First-principles data

Calculations on trigonal CaNSr (space group P3m1) with r2SCAN+rVV10 yield a bulk modulus of 32 GPa.

With r2SCAN+rVV10, we obtain for TeSe3O (space group P1) a bulk modulus of 12 GPa.

Calculations on triclinic BrHoO$_4$W (space group P$\bar{1}$) with r2SCAN meta-GGA yield a bulk modulus of 58 GPa.

With r2SCAN+U, we obtain for Sr2GdMoO6 (space group P21/c) a bulk modulus of 142 GPa.

Calculations on orthorhombic BaGa$_4$Sr (space group Immm) with r2SCAN meta-GGA yield a bulk modulus of 44 GPa.

With r2SCAN meta-GGA, we obtain for TiRhCuIn (space group F-43m) a bulk modulus of 162 GPa.

Calculations on Ba5Pd2In (space group I4/mcm) with r2SCAN meta-GGA yield a bulk modulus of 23 GPa.

Calculations on tetragonal Ba$_8$Sb$_5$Te (space group I$\bar{4}$) with r2SCAN+rVV10 yield a bulk modulus of 31 GPa.

Calculations on monoclinic In$_3$Pt$_2$Sr$_3$ (space group C2/m) with r2SCAN meta-GGA yield a bulk modulus of 43 GPa.

Calculations on cubic La$_6$ScSe$_8$ (space group Fm$\bar{3}$m) with r2SCAN+rVV10 yield a bulk modulus of 67 GPa.

Calculations on tetragonal Co$_4$Hf$_5$Zn (space group P4/mmm) with r2SCAN meta-GGA yield a bulk modulus of 144 GPa.

Calculations on monoclinic CdCl$_2$Cs$_2$O$_6$V$_2$ (space group Cm) with r2SCAN meta-GGA yield a bulk modulus of 24 GPa.

With r2SCAN meta-GGA, we obtain for trigonal CaO$_6$Rh$_2$ (space group P$\bar{3}$1m) a bulk modulus of 109 GPa.

With r2SCAN meta-GGA, we obtain for trigonal Ba$_2$Ge$_6$Pd (space group P$\bar{3}$m1) a bulk modulus of 38 GPa.

Calculations on rhombohedral Ca$_2$Ni$_9$Sr (space group R$\bar{3}$m) with r2SCAN meta-GGA yield a bulk modulus of 111 GPa.

With r2SCAN+rVV10, we obtain for SrLa2Te4 (space group Cmcm) a bulk modulus of 41 GPa.

Calculations on tetragonal BiHo$_2$O$_2$ (space group I4/mmm) with r2SCAN meta-GGA yield a bulk modulus of 80 GPa.

Calculations on monoclinic Rb$_3$NpO$_4$(OH)$_2$·3H$_2$O (space group C2/c) with r2SCAN meta-GGA yield a bulk modulus of 28 GPa.

With r2SCAN meta-GGA, we obtain for LaTeF (space group P63/mmc) a bulk modulus of 73 GPa.

Calculations on trigonal Mo$_3$S$_6$Se$_2$W (space group P3m1) with r2SCAN+rVV10 yield a bulk modulus of 57 GPa.

Calculations on LaSb3S6 (space group P21/m) with r2SCAN+rVV10 yield a bulk modulus of 33 GPa.

With r2SCAN meta-GGA, we obtain for tetragonal La$_4$O$_7$S$_3$Si$_2$ (space group I4$_1$/amd) a bulk modulus of 113 GPa.

With r2SCAN meta-GGA, we obtain for tetragonal Ag$_4$Pd$_2$Sr (space group I4/mmm) a bulk modulus of 92 GPa.

With r2SCAN+U, we obtain for orthorhombic CsF$_4$Fe (space group Pmma) a bulk modulus of 49 GPa.

Calculations on Ba2La2NiTe2O12 (space group R-3) with r2SCAN+U yield a bulk modulus of 108 GPa.

With r2SCAN+rVV10, we obtain for orthorhombic As$_4$Ba$_3$Bi (space group Immm) a bulk modulus of 43 GPa.

With r2SCAN meta-GGA, we obtain for orthorhombic AlAu$_6$Cu$_2$ (space group Fmmm) a bulk modulus of 148 GPa.

Calculations on TiRuAl2 (space group F-43m) with r2SCAN meta-GGA yield a bulk modulus of 174 GPa.

Calculations on orthorhombic ErGaNi (space group Pnma) with r2SCAN meta-GGA yield a bulk modulus of 105 GPa.

Calculations on monoclinic Ca$_3$Ni$_2$Sn$_3$ (space group C2/m) with r2SCAN meta-GGA yield a bulk modulus of 50 GPa.

Calculations on CrRuP (space group Pnma) with r2SCAN meta-GGA yield a bulk modulus of 189 GPa.

Calculations on orthorhombic CuS$_2$Y$_3$ (space group Immm) with r2SCAN meta-GGA yield a bulk modulus of 83 GPa.